First-principles data

PET-OMat-S (machine-learned potential) run on rhombohedral LiNbO3 (space group R3c), (11-20) in-plane biaxial strain of -1% finished: strain energy per atom = 1.630 meV/atom, avg. in-plane stress (+ = tension) = -2.321 GPa
GFN1-xTB (tight binding) run on AlB7N8 (space group P3m1), +1% biaxial strain in the (0001) plane, other dimensions held finished: strain energy per atom = 3.434 meV/atom, avg. in-plane stress (+ = tension) = 8.217 GPa
r²SCAN run on BaMgOPo (space group P6_3mc), +3% equibiaxial strain in (0001), other strain components zero finished: strain energy per atom = 15.37 meV/atom, avg. in-plane stress (+ = tension) = 2.691 GPa
r²SCAN run on YScAlN3 (space group P3m1), -1.6% uniaxial strain parallel to [1-100] finished: strain energy per atom = 2.794 meV/atom, uniaxial stress σ (positive in tension) = -4.845 GPa
r2SCAN+D3(BJ)+SOC run on Cu2ScAlSe4 (space group I-42m), (001) in-plane biaxial strain of +1% finished: strain energy per atom = 0.988 meV/atom, avg. in-plane stress (+ = tension) = 0.701 GPa
r²SCAN run on ordered Hg0.8Zn0.2Se0.4Te0.6 (space group Imm2), shear strain of +3% between the [001] and [010] directions finished: strain energy per atom = 1.858 meV/atom, shear stress = 0.629 GPa
PET-OMAD-S (machine-learned potential) run on 2H-SiC, shear strain of +1.5% between the [1-100] and [11-20] directions finished: strain energy per atom = 1.383 meV/atom, shear stress = 2.833 GPa
GFN1-xTB (tight binding) run on ordered In0.5Al0.5P (space group P-4m2), +3% equibiaxial strain in (100), other strain components zero finished: strain energy per atom = 20.07 meV/atom, avg. in-plane stress (+ = tension) = 4.210 GPa
SevenNet-0 (machine-learned potential) run on BNbO4 (space group F-43m), +2% equibiaxial strain in (001), other strain components zero finished: strain energy per atom = 12.58 meV/atom, avg. in-plane stress (+ = tension) = 5.210 GPa
GGA-PBEsol run on pyrite-type MgO2, (001) in-plane biaxial strain of -3% finished: strain energy per atom = 16.35 meV/atom, avg. in-plane stress (+ = tension) = -9.692 GPa
r²SCAN run on ZnS (space group P6_3mc), +3% equibiaxial strain in (0001), other strain components zero finished: strain energy per atom = 19.53 meV/atom, avg. in-plane stress (+ = tension) = 4.986 GPa
GFN1-xTB (tight binding) run on beta-Si3N4 (space group P63/m), +2% uniaxial strain along [0001] finished: strain energy per atom = 4.437 meV/atom, uniaxial stress σ (positive in tension) = 6.226 GPa
r²SCAN run on BaCN2 (space group R-3m), -1% biaxial strain in the (0001) plane finished: strain energy per atom = 1.125 meV/atom, avg. in-plane stress (+ = tension) = -0.719 GPa
LDA run on V2MoO8 (space group Cmm2), +1% biaxial strain in the (001) plane finished: strain energy per atom = 3.074 meV/atom, avg. in-plane stress (+ = tension) = 4.130 GPa
LDA run on GaAl3N3As (space group P3m1), (0001) in-plane biaxial strain of -1.6% (remark: doubtful) finished: strain energy per atom = 5.156 meV/atom
PET-MAD-S 1.6 (machine-learned potential) run on TiSiC2 (space group P-4m2), -0.5% uniaxial strain along [110] finished: strain energy per atom = 0.092 meV/atom, uniaxial stress σ (positive in tension) = -0.586 GPa
LDA run on Te (space group P3121), +1.5% shear strain between [0001] and [1-100] (remark: doubtful: it relaxed to a cell whose proportions differ from the given one's by over 8%) finished: strain energy per atom = 1.126 meV/atom, shear stress = 0.770 GPa
GFN1-xTB (tight binding) run on ordered Sn0.25Ge0.125Si0.625 (space group P3m1), (0001) in-plane biaxial strain of -1.6% finished: strain energy per atom = 5.216 meV/atom, avg. in-plane stress (+ = tension) = -2.027 GPa
r2SCAN+rVV10+SOC run on Sn3Pt2S8Se2 (space group P3m1), uniaxial [11-20] strain of -1.5%, laterally clamped finished: strain energy per atom = 2.459 meV/atom, uniaxial stress σ (positive in tension) = -2.432 GPa
SevenNet-0 (machine-learned potential) run on TiPdGe (space group P-62m), +3.6% biaxial strain in the (0001) plane, other dimensions held finished: strain energy per atom = 33.40 meV/atom, avg. in-plane stress (+ = tension) = 8.751 GPa
vdW-DF3-opt2 run on NaGeSb (space group P6_3mc), +2% equibiaxial strain in (0001), other strain components zero finished: strain energy per atom = 5.447 meV/atom, avg. in-plane stress (+ = tension) = 1.539 GPa
r²SCAN run on ordered InGa0.5Al0.5O3 (space group P-6m2), (0001) in-plane biaxial strain of +1.6% finished: strain energy per atom = 5.684 meV/atom, avg. in-plane stress (+ = tension) = 4.962 GPa
LDA run on Ga5AlP4As2 (space group P3m1), -1% uniaxial strain parallel to [11-20] finished: strain energy per atom = 0.824 meV/atom, uniaxial stress σ (positive in tension) = -1.287 GPa
r²SCAN run on Pt2Cu5Ni (space group I4/mmm), +2% equibiaxial strain in (100), other strain components zero (remark: doubtful: two programs disagree under PBEsol) finished: strain energy per atom = 12.89 meV/atom
rigid-ion Morse (force field) run on triclinic CaGe2O5, (100) in-plane biaxial strain of -1% (remark: doubtful) finished: strain energy per atom = 2.193 meV/atom, avg. in-plane stress (+ = tension) = -3.003 GPa
SevenNet-l3i5 (machine-learned potential) run on ordered Hg0.25Zn0.75Se0.25Te0.75 (space group Pmm2), shear strain of +3.38% between the [100] and [010] directions finished: strain energy per atom = 1.087 meV/atom, shear stress = 0.347 GPa
vdW-DF-cx run on Li5PS (space group P4/mmm), +1.6% uniaxial strain along [001] finished: strain energy per atom = 0.584 meV/atom, uniaxial stress σ (positive in tension) = 0.930 GPa
rigid-ion Morse (force field) run on Cu2O (space group Pn-3m), +2% biaxial strain in the (110) plane finished: strain energy per atom = 2.440 meV/atom, avg. in-plane stress (+ = tension) = 1.574 GPa
PET-OMAD-S (machine-learned potential) run on Y3GaSe2 (space group Immm), (001) in-plane biaxial strain of -2% finished: strain energy per atom = 7.634 meV/atom, avg. in-plane stress (+ = tension) = -2.702 GPa
Stillinger-Weber (force field) run on ordered CdS0.2Se0.6Te0.2 (space group R3m), uniaxial [11-20] strain of +2.4%, laterally clamped finished: strain energy per atom = 4.466 meV/atom, uniaxial stress σ (positive in tension) = 2.096 GPa
CHGNet 0.3.0 (machine-learned potential) run on Y2In2GaN5 (space group R-3m), -2.25% equibiaxial strain in (10-10), other strain components zero finished: strain energy per atom = 12.97 meV/atom, avg. in-plane stress (+ = tension) = -7.590 GPa
PET-MAD-S 1.6 (machine-learned potential) run on CsAuF6 (space group R-3m), -1% biaxial strain in the (0001) plane finished: strain energy per atom = 0.494 meV/atom, avg. in-plane stress (+ = tension) = -0.435 GPa